- Ge, complex of a substitutional S impurity and a substitutional Si impurity, at the measured lattice, charge +1, spin 1/2, about Cs symmetry, nucleus: Ge with 4 Ge at 2.44 to 2.45 Å, 6.09 Å from the atom with the most spin, mean of 2 alike: DD-PBE0 on HSE06 geometries (remark: the isotropic part lacks core polarization) isotropic ⁷³Ge hyperfine constant -12.1 MHz, ⁷³Ge dipolar hyperfine constant T (A∥ = a_iso + 2T) -1.11 MHz
- alpha-quartz GeO2 in P3121, Al on Ge's site next to Y on Ge's site, charge -1, spin 1/2, about C1 symmetry, nucleus: Ge with 4 O at 1.72 to 1.75 Å, 3.09 Å from the atom with the most spin: DD-PBE0 on HSE06 geometries (remark: the isotropic part lacks core polarization) isotropic ⁷³Ge hyperfine constant 0.53 MHz, ⁷³Ge dipolar hyperfine constant T (A∥ = a_iso + 2T) -0.07 MHz